When a film with its surfaces parallel to the (110) planes of cadmium telluride (about 9 Å thick, with Se for the outermost Te) is calculated with PBE, the mean distance to the nearest neighbour is 2.703 Å, the height between the outermost atoms is 7.003 Å and the distance from a replaced site to the nearest atom of the rest of the film is 2.656 Å.
When the (100) facet of Na$_{3}$Ag$_{2}$Cl$_{5}$ (sodium silver chloride) (space group C2/m) (11.5 Å film) is calculated with PBE, the mean distance to the nearest neighbour is 2.635 Å, the distance between the film's outermost nuclei is 10.46 Å and the shortest distance between two atoms is 2.495 Å.
When the (010) facet of ordered PtSSe$_{0.5}$Te$_{0.5}$ (space group Cm) (5.6 Å film) is calculated with LDA, the mean distance to the nearest neighbour is 2.377 Å, the distance between the film's outermost nuclei is 3.661 Å and the shortest distance between two atoms is 2.262 Å.
When the (11$\bar{2}$0) facet of ordered GaAs$_{0.5}$Sb$_{0.5}$ (space group P3m1) (8.4 Å film) is calculated with r2SCAN, the mean distance to the nearest neighbour is 2.479 Å, the distance between the film's outermost nuclei is 7.094 Å and the shortest distance between two atoms is 2.404 Å.
We ran PBEsol on the (100) surface of CdHgZnTe3 (space group Imm2) (4.5 Å film) and found that its mean distance to the nearest neighbour is 2.665 Å, its distance between the film's outermost nuclei is 2.914 Å and its shortest distance between two atoms is 2.566 Å.
We ran PBE on the (110) surface of Ba2InBi (space group Amm2) (3.6 Å film) and found that its mean distance to the nearest neighbour is 3.293 Å, its distance between the film's outermost nuclei is 2.244 Å and its shortest distance between two atoms is 2.990 Å.
We ran r2SCAN on the (101) facet of titanium diantimonide (space group I4/mcm) (8.7 Å film) and found that its mean distance to the nearest neighbour is 2.792 Å, its distance between the film's outermost nuclei is 7.260 Å and its shortest distance between two atoms is 2.760 Å.
We ran PBE on the (111) facet of cubic cadmium fluoride (12.7 Å film) and found that its mean distance to the nearest neighbour is 2.379 Å, its distance between the film's outermost nuclei is 11.16 Å and its shortest distance between two atoms is 2.378 Å.
When the (11$\bar{2}$0) facet of Li$_{2}$F (lithium fluoride) (space group P$\bar{3}$m1) (5.8 Å film) is calculated with PBE, the mean distance to the nearest neighbour is 1.864 Å, the distance between the film's outermost nuclei is 4.251 Å and the shortest distance between two atoms is 1.831 Å.
When the (010) surface of TaWO4 (space group Cmmm) (7.0 Å film) is calculated with r2SCAN, the mean distance to the nearest neighbour is 1.958 Å, the distance between the film's outermost nuclei is 6.997 Å and the shortest distance between two atoms is 1.867 Å.
We ran PBE on the (100) facet of LaIrGe$_{3}$ (lanthanum iridium germanide) (space group I4mm) (6.7 Å film) and found that its mean distance to the nearest neighbour is 2.595 Å, its distance between the film's outermost nuclei is 4.748 Å and its shortest distance between two atoms is 2.391 Å.
When a 2D slab of NbWS$_{4}$ (niobium tungsten sulfide) (space group Cm) (2 layers) is calculated with PBE+D3(BJ), the mean distance to the nearest neighbour is 2.419 Å, the height between the outermost atoms is 9.080 Å and the mean spacing of the layers is 5.914 Å.